formula  symmetry  case  functional  remark  result
B2 TiRu  Pm3̄m  -  GAM  -  average DOS within approximately ±0.4 eV of the Fermi level 0.280 states/eV per atom
orthorhombic SnSi₅CGe₅  Pmm2  -  HSE06  -  average DOS within approximately ±0.4 eV of the Fermi level 0.066 states/eV per atom
Sr2IrAuIn4  Amm2  -  PBEsol  -  average DOS within approximately ±0.4 eV of the Fermi level 0.471 states/eV per atom
hexagonal Ta₄AuSiC₂  P6̄m2  neutral V(Au), 32-atom supercell  HSEsol  -  average DOS within approximately ±0.4 eV of the Fermi level 0.357 states/eV per atom
tetragonal LaCoC  P4₂/mmc  neutral Hᵢ, 24-atom supercell  r²SCAN  -  average DOS within approximately ±0.4 eV of the Fermi level 0.593 states/eV per atom
Lu2ScHfN4  Cmmm  -  BEEF-vdW  -  average DOS within approximately ±0.4 eV of the Fermi level 0.158 states/eV per atom
orthorhombic Ga₂AlAs₃  F222  -  PBEsol  -  average DOS within approximately ±0.4 eV of the Fermi level 0.340 states/eV per atom
monoclinic Sc₂Ta₃C₄  C2/m  neutral V(Sc), 27-atom supercell  r²SCAN+SOC  -  average DOS within approximately ±0.4 eV of the Fermi level 0.292 states/eV per atom
tetragonal YFeGe  I4/mmm  Zn(Ge), sublattice concentration 1/10  r²SCAN  doubtful: it relaxed to a cell whose proportions differ from the given one's by over 8%  average DOS within approximately ±0.4 eV of the Fermi level 0.659 states/eV per atom; near-E_F spin polarization -36.42 %; total magnetic moment per cell 21.96 μ_B; maximum spin magnetic moment on a single atom 2.915 μ_B
monoclinic SnGe₂  Cm  Sb(Sn) (next to 1 Ge and 3 Sn), sublattice concentration 1/12  vdW-DF2  -  average DOS within approximately ±0.4 eV of the Fermi level 0.193 states/eV per atom
rhombohedral SnGe₁₁  R3  -  LDA  -  average DOS within approximately ±0.4 eV of the Fermi level 0.058 states/eV per atom
rhombohedral CoPd₅  R32  Ni(Co), sublattice concentration 1/4  HISS  -  average DOS within approximately ±0.4 eV of the Fermi level 0.459 states/eV per atom; near-E_F spin polarization -54.36 %; total magnetic moment per cell 13.96 μ_B; maximum spin magnetic moment on a single atom 2.707 μ_B
CsCl-type VRu  -  -  HSEsol  -  average DOS within approximately ±0.4 eV of the Fermi level 1.181 states/eV per atom
monoclinic ScRh₆Ga₅  C2/m  -  r²SCAN+SOC  -  average DOS within approximately ±0.4 eV of the Fermi level 0.354 states/eV per atom
tetragonal LuCu₆O₈  I4/mmm  Se(O), sublattice concentration 1/16  PBEsol  -  average DOS within approximately ±0.4 eV of the Fermi level 0.432 states/eV per atom
hexagonal TiMoS₄  P6̄m2  -  LDA  doubtful: the average over energy may be far from the value at the Fermi level itself, and can even change the other way  average DOS within approximately ±0.4 eV of the Fermi level 0.295 states/eV per atom
cubic IrRhCuSi  F4̄3m  neutral V(Ir), 32-atom supercell  HSE06  -  average DOS within approximately ±0.4 eV of the Fermi level 0.273 states/eV per atom
tetragonal SrAg₂GaGe  I4mm  Pb(Ag), sublattice concentration 1/10  vdW-DF3-opt1  -  average DOS within approximately ±0.4 eV of the Fermi level 0.377 states/eV per atom
tetragonal In₄Sn₅  I4/mmm  -  optB88-vdW  doubtful  average DOS within approximately ±0.4 eV of the Fermi level 0.466 states/eV per atom
orthorhombic Mg₂Rh  Cmcm  neutral V(Mg) (12-fold site), 36-atom supercell  r²SCAN  -  average DOS within approximately ±0.4 eV of the Fermi level 0.306 states/eV per atom
orthorhombic HfNb₂P  Cmcm  Mo(Hf), sublattice concentration 1/6  PBEsol  -  average DOS within approximately ±0.4 eV of the Fermi level 0.517 states/eV per atom
CaY2HfAs4  P2/m  -  AM05  -  average DOS within approximately ±0.4 eV of the Fermi level 0.171 states/eV per atom
trigonal Au₂CuSn₃  P312  -  vdW-DF  -  average DOS within approximately ±0.4 eV of the Fermi level 0.377 states/eV per atom
Pd7Te  Fm-3m  Pt substituting for Pd (next to 10 Pd and 2 Te), 14.3% Pt  rMS-RPBEl  -  average DOS within approximately ±0.4 eV of the Fermi level 1.167 states/eV per atom
hexagonal Ti₄AuGaC₂  P6̄m2  neutral V(Ti) (site 2 of 2), 32-atom supercell  HSE06  doubtful: the average over energy may be far from the value at the Fermi level itself, and can even change the other way  average DOS within approximately ±0.4 eV of the Fermi level 0.419 states/eV per atom
rhombohedral Sn₄SbP₂  R3̄m  -  HSE06  -  average DOS within approximately ±0.4 eV of the Fermi level 0.302 states/eV per atom
Ti2MoCo  Fm-3m  Hf substituting for Ti, 1 in 16  r²SCAN+SOC  -  average DOS within approximately ±0.4 eV of the Fermi level 0.886 states/eV per atom
trigonal PdAu₃In₃Sn₃  P3m1  neutral Sn(Au) (next to 1 Au, 1 In and 6 Sn), 30-atom supercell  PBEsol  doubtful  average DOS within approximately ±0.4 eV of the Fermi level 0.374 states/eV per atom
La4AgZn3  P4/mmm  Zr substituting for La (next to 4 Ag, 6 La and 4 Zn), 1 in 16  r²SCAN+SOC  -  average DOS within approximately ±0.4 eV of the Fermi level 0.902 states/eV per atom
triclinic LaRhZn₁₁  P1̄  neutral Hᵢ, 26-atom supercell  r²SCAN  -  average DOS within approximately ±0.4 eV of the Fermi level 0.319 states/eV per atom
monoclinic NbWMo₂Te₈  Pm  -  MS1  -  average DOS within approximately ±0.4 eV of the Fermi level 0.337 states/eV per atom
monoclinic In₂Ga₂NSb₃  C2  -  PBEsol  -  average DOS within approximately ±0.4 eV of the Fermi level 0.173 states/eV per atom